Relaxed structures from a DFT study of these cases:
- a Si dangling bond (backed by three Si) with N in place of the Si near the interface of Si2N2O on Si(001)
- a Si dangling bond (backed by three Si) near the interface of Si2N2O on Si(001)

They can include metastable forms and reference structures, such as a clean host or a free molecule. Learned potentials proposed many of the starting structures, and made any amorphous part.

A periodic cell (H7N51O25Si160, charge -1, net moment 1 μB), relaxed in HSE06:
243
Lattice="11.5491 0 0 0 11.5491 0 -0.0578 0.2343 28.0609" pbc="T T T"
O 7.33 7.522 0.115
N 11.307 0.24 0.173
N 3.525 3.284 0.397
Si 9.542 4.021 0.698
Si 6.535 11.501 0.685
Si 1.367 0.269 0.902
Si 1.095 7.534 0.907
Si 5.859 7.631 0.874
Si 9.682 0.142 0.989
Si 5.117 3.692 0.954
N 10.985 7.179 0.971
Si 2.101 3.979 1.173
Si 10.071 6.06 1.861
Si 1.764 9.674 1.957
Si 5.833 1.812 2.136
Si 5.906 9.655 2.096
Si 9.537 2.138 2.235
Si 5.684 5.709 2.204
Si 9.639 9.746 2.281
Si 1.673 2.033 2.411
Si 2.019 5.934 2.399
Si 7.866 5.921 3.297
Si 3.803 9.714 3.321
Si 3.811 1.898 3.487
Si 7.651 2.041 3.596
Si 0.037 5.728 3.641
Si 0.021 9.671 3.566
Si 7.711 9.685 3.597
Si 11.358 2.019 3.738
Si 3.918 5.905 3.7
Si 7.738 4.04 4.822
Si 7.667 0.087 4.928
Si 3.869 3.864 4.872
Si -0.008 7.729 4.916
Si 7.695 7.721 4.875
Si 3.871 7.887 4.901
Si 3.794 11.556 4.854
Si 11.475 11.572 4.966
Si 11.504 3.904 5.07
Si 5.72 0.076 6.248
Si 5.801 3.962 6.21
Si 1.895 0.055 6.266
Si 1.96 3.88 6.275
Si 9.554 3.937 6.327
Si 1.93 7.785 6.263
Si 5.784 7.811 6.276
Si 9.604 7.751 6.282
Si 9.566 11.591 6.324
Si 1.927 1.979 7.64
Si 5.767 2.032 7.587
Si 1.943 5.824 7.602
Si 5.74 5.851 7.618
Si 1.904 9.697 7.646
Si 5.77 9.731 7.647
Si 9.58 1.994 7.654
Si 9.589 5.844 7.678
Si 9.579 9.673 7.675
Si -0.017 2.003 8.984
Si 3.854 2.033 8.98
Si 7.656 1.999 9.004
Si 0.013 5.804 8.972
Si 3.828 5.822 9.001
Si 7.651 5.834 9.017
Si -0.016 9.693 9.01
Si 3.837 9.722 9.007
Si 7.661 9.722 9.046
Si 0.007 7.725 10.314
Si 3.828 7.761 10.32
Si -0.013 0.097 10.354
Si 3.85 0.134 10.354
Si 7.664 0.117 10.404
Si -0.005 3.902 10.389
Si 3.813 3.911 10.408
Si 7.659 3.9 10.402
Si 7.645 7.765 10.35
Si 9.615 7.732 11.63
Si 9.619 0.108 11.723
Si 1.92 0.171 11.711
Si 5.721 7.731 11.701
Si 1.92 7.764 11.686
Si 5.732 0.13 11.77
Si 1.892 3.905 11.81
Si 5.732 3.884 11.784
Si 9.611 3.895 11.755
Si 1.909 9.749 12.947
Si 9.629 9.658 12.945
Si 5.696 9.68 12.985
Si 5.745 5.822 13.107
Si 1.92 5.879 13.111
Si 9.575 5.863 13.053
Si 9.658 1.985 13.175
Si 1.89 2 13.256
Si 5.72 2.014 13.251
Si 7.67 9.549 14.203
Si 3.773 9.701 14.338
Si 0.004 9.831 14.278
Si 11.492 6 14.388
Si 7.733 1.946 14.525
Si 3.85 5.808 14.505
Si 7.674 5.786 14.462
Si -0.031 2.042 14.69
Si 3.788 1.988 14.706
Si 7.656 11.373 15.594
Si 3.772 7.809 15.723
Si 7.597 7.758 15.73
Si -0.023 8.006 15.672
Si -0.001 4.197 15.848
Si 7.812 3.9 15.898
Si 3.793 11.441 15.912
Si 11.44 11.494 15.946
Si 3.805 4.009 16.08
Si 9.55 8.234 16.912
Si 5.844 10.693 16.899
Si 1.851 7.87 17.094
Si 5.65 8.177 17.061
Si 5.892 3.672 17.231
Si 9.36 11.125 17.168
Si 9.727 4.436 17.31
Si 1.798 4.648 17.328
Si 1.829 11.1 17.272
O 9.283 1.006 18.012
N 1.688 6.307 18.035
N 1.906 9.445 17.997
N 9.096 9.599 18.052
N 6.081 2.196 18.262
H 10.045 3.367 18.276
O 5.326 7.258 18.424
O 1.501 3.491 18.473
Si 9.768 6.596 18.464
N 1.936 0.65 18.62
N 6.303 4.691 18.629
Si 6.148 0.499 18.733
N 8.26 7.168 19.094
Si 1.73 2.204 19.421
Si 5.499 5.977 19.43
Si 8.843 1.46 19.494
Si 6.638 3.26 19.507
Si 8.297 8.862 19.482
N 11.021 7.044 19.644
N 4.853 11.213 19.61
Si 3.312 0.34 19.732
Si 1.119 6.555 19.692
Si 1.659 9.455 19.704
N 7.487 0.487 19.881
H 7.904 6.689 19.915
O 6.815 9.4 19.942
N 3.371 2.051 19.97
N 8.239 3.019 19.967
N 4.11 5.133 20.005
O 0.082 9.651 20.042
O 10.116 1.172 20.449
N 2.105 7.91 20.355
N 2.524 10.623 20.636
Si 4.119 3.414 20.667
Si 10.843 8.398 20.723
O 5.709 3.116 20.844
N 1.351 5.304 20.779
O 6.256 6.486 20.836
Si 5.511 10.025 20.766
N 0.804 2.485 20.923
N 9.228 8.802 20.941
Si 3.001 5.473 21.254
N 4.722 8.606 21.449
Si 7.485 0.347 21.6
Si 10.843 2.07 21.593
Si 8.429 3.264 21.684
O 10.038 3.496 21.776
Si 1.35 3.883 21.786
Si 3.072 8.14 21.827
N 3.065 3.878 21.883
N 6.014 11.16 21.998
H 7.694 4.442 22.128
Si 5.899 7.461 22.119
O -0.046 8.169 22.189
Si 2.413 10.778 22.317
N 8.704 10.986 22.34
N 8.034 1.775 22.491
N 3.069 6.586 22.52
Si 8.68 9.303 22.483
N 7.164 8.486 22.742
O 3.603 11.727 22.758
O 1.08 11.462 22.856
N 2.574 9.254 23.023
Si 5.123 0.348 23.24
N 10.743 1.43 23.213
Si 9.134 0.722 23.413
N 5.129 2.058 23.404
N 0.778 4.233 23.394
H 6.001 2.563 23.462
N 5.381 6.418 23.493
H 6.805 8.793 23.644
Si 11.071 8.056 23.748
Si 0.808 1.123 23.906
O 7.943 6.087 23.912
N 9.723 9.128 23.912
N 2.161 2.185 23.985
Si 3.772 5.997 24.012
N 10.506 6.486 23.954
Si 3.819 2.63 24.323
Si 11.27 5.056 24.355
N 3.471 4.349 24.464
Si 6.521 6.001 24.648
Si 1.846 3.772 24.746
Si 2.132 9.331 24.682
N 0.841 8.162 24.845
N 5.418 11.372 24.827
Si 9.201 5.955 24.877
H 1.645 10.652 24.934
N 8.52 11.574 24.906
N 9.843 4.352 25.017
H 5.267 10.424 25.136
O 6.531 4.503 25.259
Si 9.213 10.046 25.286
N 3.192 6.827 25.409
O 0.553 0.729 25.458
N 0.789 5.37 25.735
Si 1.487 6.915 25.845
O 6.454 7.146 25.802
O 3.315 9.315 25.854
N 4.116 2.075 25.976
Si 5.422 1.002 26.072
N 6.869 1.98 26.133
O 8.1 9.209 26.128
N 9.783 1.74 26.32
O 8.947 6.725 26.287
O 10.424 10.496 26.273
Si 8.249 0.99 26.373
N 1.658 3.183 26.387
Si 9.758 3.429 26.448
Si 10.969 0.484 26.553
Si 6.886 3.642 26.615
Si 7.717 7.733 26.639
Si 3.438 7.934 26.728
Si 2.952 2.384 27.187
Si 0.828 4.377 27.274
N 8.384 3.915 27.365
N 1.866 7.544 27.41
O 5.452 11.696 27.465
O 5.792 4.217 27.609
N 10.806 3.981 27.66
O 2.419 0.96 27.823
O 4.635 7.988 27.775
N 8.127 0.316 28.007
